Calculated properties

Formula; Space group; Theory; Atomic volume [Å³/atom]
Au2SnBi2; P21/m; r2SCAN; 27.1
Ag₂WTe₄; I4̄2m; LDA; 28.7